rhombohedral KLaTe2 (0001)/monoclinic Te2O5 (001); r2SCAN+rVV10; ideal work of separation: 0.310 J/m²; shortest interfacial contact distance: 2.54 Å; interface dipole potential: -2.48 eV
PbHfxTi1−xO3 (x = 0.25)/YxBi1−xScO3 (x = 0.5) heterojunction, strained to SrTiO3 (001); a dielectric-dependent hybrid + SOC (remark: this method failed a lab check: barrier for electrons); ΔE_c (Y0.5Bi0.5ScO3 relative to PbHf0.25Ti0.75O3): 1.71 eV